With r2SCAN, we obtain for Ti6ZnIn (space group P4/mmm, tetragonal) an imaginary dielectric function ε2 (interband only) at 0.5 eV of 74, an imaginary dielectric function ε2 (interband only) at 0.75 eV of 58, an imaginary dielectric function ε2 (interband only) at 1 eV of 41, an imaginary dielectric function ε2 (interband only) at 1.25 eV of 35, an imaginary dielectric function ε2 (interband only) at 1.5 eV of 31 and an imaginary dielectric function ε2 (interband only) at 2 eV of 22.
With r2SCAN+rVV10, we obtain for Ca2InBr5 (space group Cmcm, orthorhombic) a NN Ca–Br separation of 2.83 Å and a NN In–Br separation of 3.05 Å.
Calculations on BaPt5Si3 (space group Cmcm, orthorhombic) with r2SCAN yield a N_5d(EF) of Ba in states/(eV·Ba atom) of 0.32, a N_5d(EF) of Pt in states/(eV·Pt atom) of 0.27 and a N_3p(EF) of Si in states/(eV·Si atom) of 0.31.
With r2SCAN, we obtain for Sr2Ir3CuGa4 (space group P-4m2, tetragonal) a N_4d(EF) of Sr in states/(eV·Sr atom) of 0.31, a N_5d(EF) of Ir in states/(eV·Ir atom) of 0.49, a N_3d(EF) of Cu in states/(eV·Cu atom) of 0.12, a N_4s(EF) of Ga in states/(eV·Ga atom) of 0.058 and a N_4p(EF) of Ga in states/(eV·Ga atom) of 0.39.